Calculated properties

| Compound | Space group | Functional | N_4d(EF) of Rh in states/(eV·Rh atom) | N_3d(EF) of Ni in states/(eV·Ni atom) | N_5s(EF) of Sn in states/(eV·Sn atom) | N_5p(EF) of Sn in states/(eV·Sn atom) |
|---|---|---|---|---|---|---|
| Rh2NiSn | Fm-3m | r²SCAN | 0.46 | 1.00 | 0.008 | 0.10 |